Simulation summary

With AM05, we obtain for TaCu in R-3m a density of states within about 0.2 eV of the Fermi level of 0.762 states/eV per atom and a mean Fermi velocity of 5.396 10⁵ m/s.
With HSE06, we obtain for Pb4Rh2Au2CN in I4/mmm (remark: doubtful) a density of states within about 0.2 eV of the Fermi level of 0.313 states/eV per atom.
Calculations on SrCa3Cu4 in P3m1 (+2% [1-100] uniaxial strain) with PBEsol yield a density of states within about 0.2 eV of the Fermi level of 0.542 states/eV per atom, an energy relative to the unstrained cell of 1.949 meV/atom and a uniaxial stress, positive in tension of 1.081 GPa.
With LDA, we obtain for Zr2AlO in P63/mmc a density of states within about 0.2 eV of the Fermi level of 0.662 states/eV per atom.
Calculations on Ga3AlNSb3 in R3m with LDA yield a density of states within about 0.2 eV of the Fermi level of 0.175 states/eV per atom.
Calculations on Lu6Bi2O in Fm-3m with PBEsol yield a density of states within about 0.2 eV of the Fermi level of 1.101 states/eV per atom.
Calculations on Ga2Bi2S5 in P-3m1 (constrained to the Ga2Bi2Se5 lattice) with rev-vdW-DF2 (remark: doubtful) yield a density of states within about 0.2 eV of the Fermi level of 0.197 states/eV per atom.
Calculations on L12 Ni3Sn in Pm-3m (-1% biaxial strain in the (001) plane) with PBEsol+SOC (remark: doubtful: the average over energy may be far from the value at the Fermi level itself, and can even change the other way) yield a density of states within about 0.2 eV of the Fermi level of 0.684 states/eV per atom.